{"compound": "ZnGaInO4", "space_group": "P2/m, no. 10", "system": "Os at the Ga position, Ga and Zn ordered in rows, charge +3, spin 1, about Cs symmetry, nucleus: O with 1 Os at 1.89 Å and 3 In at 2.30 to 2.39 Å, 1.89 Å from the atom with the most spin", "method": "DD-PBE0 on HSE06 geometries", "isotropic ¹⁷O hyperfine constant A_iso [MHz]": -6.14, "oxygen-17 anisotropic hyperfine constant b, defined by A∥ = a + 2b [MHz]": 7.52, "¹⁷O nuclear quadrupole coupling e²Qq/h [MHz]": -3.89, "integrated spin magnetization in the atom's Voronoi volume [electrons]": 0.173}